| Formula | System | Method | Remark | Initial-state part of the Al 2p3/2 shift (relative to Al bonded to 3 Cl in gaseous AlCl3) [eV] |
|---|---|---|---|---|
| hydroxylated hexagonal La2O3(0001), with 10.0 OH per nm² | Al atom (in AlCl2; bonded to 2 Cl, and to 2 O of the surface) of the adsorbed product of the step O-H* + AlCl3 → O-AlCl2* + HCl, coverage 0.83 per nm² | r2SCAN ΔSCF on r2SCAN+rVV10 geometries | not checked against measurements; one of several forms of this termination; the surface is metastable, as it has a lower form; the product may have lower forms | -3.64 |